Computed values

Compound; Symmetry; Theory; Net magnetic moment [μB per atom]
Ba2BiCuO6; Fm-3m; r²SCAN+U; 0.0
LiCa2Mg12Ni4AlO20; C2/m; r²SCAN+U+rVV10; 0.0
LuMnB2; Pnma; r²SCAN; 0.0
Zr5TaC6; P-3m1; r²SCAN; 0.0
CsSnCl3; Pnma; HSE; 0.0
Ge2Ir3O10; Cmmm; r²SCAN; 0.0
K7La5H2O10; P-3m1; r²SCAN; 0.0
RbMgAs; P4/nmm; HSE06+D3; 0.0
MgRu3Si4; P-1; r²SCAN+rVV10; 0.0
Ga8O11F2; C2/m; r²SCAN+rVV10; 0.0
ordered Rb0.5Na0.375Li0.125CaI3; Cm; r²SCAN+rVV10; 0.0
Ni5O8; P4_332; r²SCAN+U; 0.3
AgReTe4; P21/c; r²SCAN+rVV10; 0.0
BiMgSbO6; P-421m; r²SCAN+rVV10; 0.0
ordered Hf0.5Ti0.5O2; C2/m; r²SCAN; 0.0
NaSr2Ir6B6; Fddd; r²SCAN; 0.0
Pd2Cu3Hg2; Cmcm; r²SCAN; 0.0
Y2V2Si3O12; I4_1/acd; r²SCAN+U+rVV10; 0.0
ordered WTe0.5Se1.5; P-6m2; r²SCAN+rVV10; 0.0
HgCd2ZnO4; P3m1; r²SCAN; 0.0
Zr6NiSb2; P-62m; r²SCAN; 0.0
Ba3Ti14N21; P3; r²SCAN; 0.0
SiB31P32; P-43m; r²SCAN+rVV10; 0.0
Al2H6B3C3P5O20; P2_1; HSE; 0.0
Ag3Po; Pmmn; r²SCAN; 0.0
V4Mn3Fe; Im-3m; r²SCAN; 0.2
Ta3Ir; Pm-3n; GGA-PBEsol; 0.0
CsIr4Ga2Sn2; I4/mmm; r²SCAN; 0.0
BaVO3Cl; Pnma; r²SCAN+rVV10; 0.0
ZrW3Re4N12; C2/m; GGA-PBEsol; 0.0
ZrGaGe2; Cmcm; r²SCAN; 0.0
NiZr19Br19; R-3; r²SCAN+rVV10; 0.0